Calculations on RhCl(PF3)2* on CH3-precovered Rh(111), 6.4 CH3 nm⁻² (1.57 nm² cell) with rev-vdW-DF2 (remark: this method missed its lab check on clean surfaces) yield an adsorbate binding energy (negative = attractive) of -2.82 eV. With rev-vdW-DF2, we obtain for the surface reaction TiCl2(ads) + H(ads) → TiCl(ads) + HCl(ads) on N/Ti-terminated TiN(100) (remark: the saddle is only one stage's, and another may be higher; freeing the products takes more than this barrier; DFT didn't follow the whole path; a reactant or product has no intact minimum) a titanium-chlorine distance in the activated complex (bond being broken) of 3.53 angstrom, a Cl-H separation at the saddle point for the nascent bond of 1.30 angstrom, a TS imaginary mode frequency with a frozen slab (absolute value) of 47 1/cm, a q_Bader(ads) at the TS of 0.13 e and a ZPE(TS) − ZPE(reactant state) of 0.01 eV. With DFT-HSE06, we obtain for V_O plus 2 N replacing 2 neighboring O, near the a-Al2O3/a-InGaZnO4 heterointerface (6.4 Å into the amorphous InGaZnO4 from interface 1) (remark: one site in one model; this method missed its lab check) a 14N isotropic hyperfine interaction at the main spin-bearing atom, charge state +4 of 20.2 MHz. With harmonic transition-state theory on optB88-vdW//rev-vdW-DF2, we obtain for breakdown of CHCHCCHC already adsorbed on cobalt (0001) into CHCCHC* and CH* (remark: the same calculation in rev-vdW-DF2 missed its lab check on barriers) a log10 of the rate constant of the forward reaction in s⁻¹ at 200 °C of 1.0, a log10 of the rate constant of the forward reaction in s⁻¹ at 300 °C of 3.2, a log10 of the rate constant of the forward reaction in s⁻¹ at 400 °C of 4.7 and a base-10 logarithm of the per-site reverse rate constant in s⁻¹ at 300 °C and unit coverages of 3.7.